Computed values

Si0.933Ir0.067C (space group F-43m), configurationally random alloy; r²SCAN; ⟨d_NN(Si–C)⟩ 1.89 Å; ⟨d_NN(Ir–C)⟩ 2.00 Å
Mg0.5Zn0.5Se (space group P63mc), configurationally random alloy; r2SCAN+rVV10; ⟨d_NN(Mg–Se)⟩ 2.55 Å; ⟨d_NN(Zn–Se)⟩ 2.46 Å
RhAl0.5Zn0.5 (space group Pm-3m), configurationally random alloy; r²SCAN; ⟨d_NN(Rh–Al)⟩ 2.57 Å; ⟨d_NN(Rh–Zn)⟩ 2.59 Å
Co2Mn0.75Zr0.25Sn (space group Fm-3m), configurationally random alloy; r²SCAN; ⟨d_NN(Co–Mn)⟩ 2.60 Å; ⟨d_NN(Co–Zr)⟩ 2.64 Å